Calculated properties

When CoCrSbO6 in P4_2nm is calculated with r²SCAN+U, the in-plane (ab) hole effective mass is 7.1 m_0 and the hole effective mass along the c axis is 18 m_0.